Crystal & Symmetry & Case & Functional & Remark & Result \\
\hline
hexagonal lanthanum(III) oxide & P-3m1, #164 & Ga diffusing interstitially, path: the lowest for long-range travel within one plane, charge +1 & r2SCAN meta-GGA & not checked against measurements & migration barrier 1.68 eV \\
alpha-quartz silicon dioxide & P3_221, #154 & complex of F incorporated on the O sublattice and Mg incorporated on the Si sublattice, charge 0, spin 1/2, about C1 symmetry, nucleus: F with 1 Si at 1.63 Å and 1 Mg at 1.95 Å, part of the defect, 2.98 Å from the atom with the most spin & r²SCAN on HSE06 geometries & HSE06, which gave the structure, may spread the hole too far & net spin on the atom (in its Voronoi cell) -0.001 electrons \\